Computed values

Crystal	Space group	System	Method	Remark	Result
cubic TiC	Fm-3m, #225	Ga solute, element-rich limits at μi = μi(pure element) or where a vacancy formation energy reaches zero, other compounds neglected	RPBE on r²SCAN geometries	not checked against measurements	equilibrium interstitial diffusion activation energy Q in the Ti-rich limit, measured from its lowest-energy site 5.89 eV; equilibrium interstitial diffusion activation energy Q in the C-rich limit, measured from its lowest-energy site 5.39 eV
unpassivated germanium (100) in the p(2×2) tilted-dimer structure	-	Co atom (bonded to 7 C, and to Ge of the surface) of intact adsorbed CoCp(CO)2, adsorption density 0.78 nm⁻²	r²SCAN+rVV10	-	shortest Co–C bond 1.74 Å; Co-C bond length (max) 2.10 Å; Co–Ge(surf) bond length 2.60 Å; z coordinate relative to the highest non-hydrogen atom of the slab without adsorbate 2.0 Å
(001) facet of SnF4	-	reaction SnI2* + 2 F* → Sn vacancy + SnF2I2(g) at a top Sn atom (originally bonded to 6 F), surface area of 1.65 nm² per cell	r²SCAN+rVV10	not checked against measurements; a state may be metastable	energy to desorb the etch product 3.06 eV
the second intermediate in the aqueous oxidation of the Ge-Si bond of Ge(OH)2F-SiH3 (a cluster model of SiGe) by HO2⁻	-	3 further explicit waters, etchant at 1 mol/L, multistep oxidation; at this point: with the bond whole	ωB97M-V/SMD//B3LYP-D4	-	Wiberg index of the scissile Ge–Si bond to the leaving group 0.42; IAO-derived charge of the germanium center 1.08 e; IAO partial charge of the leaving silicon atom 0.81 e
amorphous In-Ga-O with In:Ga = 1:2	-	Ga atom (neighbours O at 1.83, 1.88 and 1.91 Å; H at 1.52 Å; nearest metal Ga at 3.09 Å; 1.52 Å from the defect) at interstitial H (charge -1; as H on metal; nearest metals Ga at 1.5 Å, Ga at 2.8 Å, Ga at 3.0 Å, Ga at 3.3 Å and In at 3.4 Å)	HSE06 ΔSCF on r²SCAN geometries	not checked against measurements; a learned potential made the glass; usually not the lowest form at this charge; without the cell's charged background, about 0.2 eV higher per unit of positive charge	ΔBE(Ga 2p) relative to the Ga mean in the defect-free film -0.43 eV
cubic C	Fd-3m, #227	C_{i} center, M_tot = 0 μ_B at q = 0, M_tot = 1 μ_B at q = -1	HISS	the spin is unsure; may be a broken-symmetry spin state; such values missed their lab check	vertical emission energy for radiative capture of an electron by the defect in charge state 0 1.16 eV; vertical absorption energy for exciting an electron from the defect at charge -1 to the conduction band 1.28 eV; vertical emission energy for radiative capture of a hole by the defect in charge state -1 4.74 eV; vertical optical transition energy for hole ionization at q = 0 4.86 eV
O vacancy in the interface region of GeO2 on Ge(001), model 2	-	1.5 Å into the Ge from interface 1, total charge 0, reaction: Ge-Ge + H2O → Ge-OH + H-Ge	HISS	one path at one site in one model; the products have a lower arrangement; not checked against measurements	final-state energy on the reaction path, measured from the unreacted neutral site and isolated H2O 1.19 eV
W(110) (clean surface)	-	F atom (in CF; bonded to C) of reacted CF2 (split into CF (on W) and F (on W)), adsorption density 0.88 nm⁻²	r²SCAN ΔSCF on r²SCAN+rVV10 geometries	not checked against measurements; other products may be lower	F 1s binding energy shift relative to F bonded to C in gas-phase CF2 (work function of the adsorbate-free surface added) -5.47 eV; F 1s BE shift, initial-state part (adsorbate-free surface WF added, reference: F bonded to C in gas-phase CF2) -1.62 eV; electronic relaxation part of the work-function-corrected fluorine 1s XPS shift vs. F attached to C in CF2 vapour (Φ of the adsorbate-free surface added) -3.85 eV
gas-phase dissociation Se(NHMe)(NEtMe) → Se(NEtMe) + NHMe	-	-	ωB97M-V//ωB97X-D3(BJ)	not checked against measurements	bond dissociation energy (BDE) at 0 K 1.99 eV
Ir(111) (clean)	-	band of the antisymmetric deformation of CH3 bonded to N (the higher in wavenumber of 2 such; 2 modes per cell) at the reacting site before the step SiMe3* → SiMe2* + Me* (earlier: SiMe3(NMe2) dissociates at its bond to NMe2), in-plane cell area of 1.0 nm²	r²SCAN+rVV10	such values missed their lab check in r2SCAN+rVV10	lowest harmonic frequency in the band 1453 cm^-1; highest harmonic frequency in the band 1470 cm^-1
gaseous AlH2(OSiH3)	-	name: dihydrido(siloxo)aluminium	G0W0@ωB97X-D3(BJ)//ωB97X-D3(BJ)	not checked against measurements	vertical ionization energy from occupied level 2 (counted from the HOMO, degenerate levels as one) 11.7 eV; vertical ionization energy from occupied level 3 (counted from the HOMO, degenerate levels as one) 12.1 eV; vertical ionization energy from occupied level 4 (counted from the HOMO, degenerate levels as one) 13.5 eV; vertical ionization energy from occupied level 5 (counted from the HOMO, degenerate levels as one) 13.9 eV; vertical ionization energy from occupied level 6 (counted from the HOMO, degenerate levels as one) 15.7 eV; vertical ionization energy from occupied level 7 (counted from the HOMO, degenerate levels as one) 18.8 eV
nitrogen substituting for oxygen near the interface of amorphous Al2O3 on amorphous InGaZnO4	-	interface 2, depth 0.6 Å into a-InGaZnO4, CN(Al) = 1, CN(Ga) = 1, CN(In) = 1	HSE06 hybrid DFT	one site in one model; a metastable level; the glass itself may hold the carrier; includes a wider rearrangement of the stack; not converged with the cell's size; an unsure charge correction; its depth differs with its charge; this method missed its lab check; includes rebonding	mass-weighted displacement ΔQ between charge states +4 and +3 26.1 amu^½ Å
hexafluorobutadiene adsorbed on bare β-Si3N4(0001)	-	not dissociated, surface concentration 0.67E14 cm-2	r²SCAN+rVV10	the surface is metastable, as it has a lower form; at best metastable, as a reacted form is lower in r2SCAN+rVV10	Q_Bader(adsorbate), net -0.50 e; adsorption-induced vacuum level shift -0.36 eV
Ru	P63/mmc	F-H pair (F off-centre on a vacant Ru site and interstitial H), 96-site supercell, 2.04 Å apart, sharing no host neighbours, F beside 4 Ru, H beside 3 Ru	RPBE on rescaled r²SCAN geometries	not checked against measurements; may include binding to the vacancy beside F; the interaction reaches far, so further shells and periodic images may matter	binding energy (positive for attraction) 0.256 eV
manganese at the symmetric [1-10] tilt boundary Σ3 (112) of fcc rhodium	-	segregant areal density 1.41 nm^-2	RPBE	the same calculation in r2SCAN missed its lab check; the solute's site lies off the boundary plane	minimum segregation energy over all sites, relative to the most stable bulk Rh site (negative if bound) -0.03 eV
wurtzite AlN	P63mc	Sc on Al's site next to a vacancy of Al, charge -2, spin 1/2, about C1 symmetry, nucleus: Al with 4 N at 1.86 to 1.89 Å, 1.89 Å from the atom with the most spin	r²SCAN on HSE06 geometries	-	²⁷Al nuclear quadrupole coupling constant (NQCC) -4.29 MHz; local spin population from Voronoi analysis 0.001 electrons
zircon (ZrSiO4)	-	V_{O}-Al_{Si}, charge 0, spin 1/2, about Cs symmetry, nucleus: O with 1 Si at 1.63 Å and 2 Zr at 2.07 to 2.28 Å, 5.51 Å from the atom with the most spin	r²SCAN on HSE06 geometries	-	¹⁷O quadrupolar coupling constant CQ -2.81 MHz; local spin population from Voronoi analysis 0.006 electrons
3C-SiC	F-43m	B on C's site, net spin 2 μB at charge +1 and 1 μB at charge 0	HISS	such barriers missed their lab check, and real ones can be far lower	electron capture barrier from Marcus theory (initial charge state +1) 2.15 eV; height of the crossing point above the initial-state minimum in the configuration coordinate diagram, hole capture at q = 0 0.00 eV; Marcus barrier for hole capture in charge state 0 0.01 eV
Pd(111) (clean surface)	-	C atom (bonded to 3 H and N; one of 8 alike) of intact adsorbed Hf(NMe2)4, adsorption density 0.95 nm⁻²	r²SCAN ΔSCF on r²SCAN+rVV10 geometries	its lab check passed, but had no case like this	C 1s binding energy (referenced to the Fermi level, calibrated to one measured line) 284.80 eV
GaAs	-	Si_{Ga}-O_{As}, charge -1, spin 1/2, about Cs symmetry, nucleus: Ga with 4 As at 2.46 to 2.48 Å, 4.48 Å from the atom with the most spin, mean of 2 alike	r²SCAN on HSE06 geometries	this charge is never the stable one; the isotropic part lacks core polarization; in a test radical the isotropic part was over 25% off the all-electron value	isotropic hyperfine parameter a(⁶⁹Ga) 171 MHz; ⁶⁹Ga anisotropic hyperfine parameter b (A∥ = a + 2b) 6.19 MHz
α-quartz SiO2	P3_221, #154	P_{Si}-Mg_{Si}, M_tot = 1 μ_B at q = 0, M_tot = 0 μ_B at q = -1	HISS	-	mass-weighted displacement ΔQ between charge states 0 and -1 2.73 amu^½ Å; largest atomic displacement between the 0 and -1 charge states 0.23 Å
the reaction Si2Cl6* → SiCl2SiCl3* + Cl* on Ni-terminated δ-Ni2Si(100) (axes b < a < c) precovered with 3.8 CO per nm²	-	1.05 nm² cell	harmonic transition-state theory on optB88-vdW//rev-vdW-DF2	the same calculation in rev-vdW-DF2 missed its lab check on clean surfaces' barriers; the layer rearranges into a higher form than its reference, and a lower one may exist; DFT didn't follow the whole path; may be too fast, as any rise to the separated fragments isn't counted	log10(k1/s⁻¹), forward step, T = 200 °C 6.9; log10(k1/s⁻¹), forward step, T = 300 °C 7.7; log10(k1/s⁻¹), forward step, T = 400 °C 8.3
zinc-blende Si0.5Ge0.5	-	O_{i}-P_{Ge}, an ordered alloy, charge +1, Cs symmetry, local vibrational mode: the 5th highest of 7	r2SCAN meta-GGA	-	²⁸Si→³⁰Si isotope shift of the harmonic frequency for one Si atom 1.60 Å from the defect's O -3.9 cm^-1
interstitial hydrogen in amorphous indium zinc oxide (In:Zn = 1:2)	-	Fermi level at the conduction band edge, relative to ½H2	HSE06 (relaxed in HSE06)	a learned potential made the glass; the activation energy is too high, to judge by measurements	sample-to-sample σ of the lowest-site formation energy plus long-range migration barrier, q = +1 0.12 eV